Calculated properties

formula & space group & functional & result \\
\hline
AgIn3P2Se2 & P-4m2 & r2SCAN+rVV10 & per-axis rms displacement of Ag atoms from equilibrium at 298 K 0.218 Å; per-axis rms displacement of In atoms from equilibrium at 298 K 0.112 Å; per-axis rms displacement of P atoms from equilibrium at 298 K 0.103 Å; per-axis rms displacement of Se atoms from equilibrium at 298 K 0.141 Å \\
LaMg2NbN4 & Pmn21 & r2SCAN & per-axis rms displacement of La atoms from equilibrium at 298 K 0.085 Å; per-axis rms displacement of Mg atoms from equilibrium at 298 K 0.083 Å; per-axis rms displacement of Nb atoms from equilibrium at 298 K 0.067 Å; per-axis rms displacement of N atoms from equilibrium at 298 K 0.087 Å \\
lanthanum niobate & P2/c & r2SCAN & per-axis rms displacement of La atoms from equilibrium at 298 K 0.067 Å; per-axis rms displacement of Nb atoms from equilibrium at 298 K 0.064 Å; per-axis rms displacement of O atoms from equilibrium at 298 K 0.086 Å \\
Cs3SbS4 & Pnma & r2SCAN+rVV10 & per-axis rms displacement of Cs atoms from equilibrium at 298 K 0.180 Å; per-axis rms displacement of Sb atoms from equilibrium at 298 K 0.135 Å; per-axis rms displacement of S atoms from equilibrium at 298 K 0.168 Å \\
Mg4TeSe3 & R3m & r2SCAN+rVV10 & per-axis rms displacement of Mg atoms from equilibrium at 298 K 0.130 Å; per-axis rms displacement of Te atoms from equilibrium at 298 K 0.128 Å; per-axis rms displacement of Se atoms from equilibrium at 298 K 0.118 Å \\
Sr2AgCuO4 & P4/mmm & r2SCAN & per-axis rms displacement of Ag atoms from equilibrium at 298 K 0.086 Å; per-axis rms displacement of Sr atoms from equilibrium at 298 K 0.079 Å; per-axis rms displacement of Cu atoms from equilibrium at 298 K 0.070 Å; per-axis rms displacement of O atoms from equilibrium at 298 K 0.092 Å \\
KLuS2 & R-3m & r2SCAN & per-axis rms displacement of K atoms from equilibrium at 298 K 0.119 Å; per-axis rms displacement of Lu atoms from equilibrium at 298 K 0.084 Å; per-axis rms displacement of S atoms from equilibrium at 298 K 0.088 Å \\
BaNd2CuO5 & P4/mbm & r2SCAN & per-axis rms displacement of Ba atoms from equilibrium at 298 K 0.087 Å; per-axis rms displacement of Nd atoms from equilibrium at 298 K 0.064 Å; per-axis rms displacement of Cu atoms from equilibrium at 298 K 0.066 Å; per-axis rms displacement of O atoms from equilibrium at 298 K 0.090 Å \\
TaRhSn & F-43m & r2SCAN & per-axis rms displacement of Ta atoms from equilibrium at 298 K 0.058 Å; per-axis rms displacement of Rh atoms from equilibrium at 298 K 0.060 Å; per-axis rms displacement of Sn atoms from equilibrium at 298 K 0.064 Å \\
Sr2Cu2O5 & Pbam & r2SCAN & per-axis rms displacement of Sr atoms from equilibrium at 298 K 0.078 Å; per-axis rms displacement of Cu atoms from equilibrium at 298 K 0.067 Å; per-axis rms displacement of O atoms from equilibrium at 298 K 0.095 Å \\
cesium pentafluorotellurate(IV) & Pnma & r2SCAN & per-axis rms displacement of Cs atoms from equilibrium at 298 K 0.188 Å; per-axis rms displacement of Te atoms from equilibrium at 298 K 0.160 Å; per-axis rms displacement of F atoms from equilibrium at 298 K 0.211 Å \\
Zn3BeS4 & R3m & r2SCAN & per-axis rms displacement of Zn atoms from equilibrium at 298 K 0.099 Å; per-axis rms displacement of Be atoms from equilibrium at 298 K 0.101 Å; per-axis rms displacement of S atoms from equilibrium at 298 K 0.086 Å \\
Na2CdTeS & P3m1 & r2SCAN+rVV10 & per-axis rms displacement of Na atoms from equilibrium at 298 K 0.155 Å; per-axis rms displacement of Cd atoms from equilibrium at 298 K 0.132 Å; per-axis rms displacement of Te atoms from equilibrium at 298 K 0.121 Å; per-axis rms displacement of S atoms from equilibrium at 298 K 0.123 Å \\
Sr5Br8Cl2 & P4/n & r2SCAN+rVV10 & per-axis rms displacement of Sr atoms from equilibrium at 298 K 0.120 Å; per-axis rms displacement of Br atoms from equilibrium at 298 K 0.130 Å; per-axis rms displacement of Cl atoms from equilibrium at 298 K 0.119 Å \\
Cu4TiSe4 & I-42m & r2SCAN & per-axis rms displacement of Cu atoms from equilibrium at 298 K 0.118 Å; per-axis rms displacement of Ti atoms from equilibrium at 298 K 0.077 Å; per-axis rms displacement of Se atoms from equilibrium at 298 K 0.096 Å \\
Zr5Te4 & I4/m & r2SCAN & per-axis rms displacement of Zr atoms from equilibrium at 298 K 0.079 Å; per-axis rms displacement of Te atoms from equilibrium at 298 K 0.081 Å \\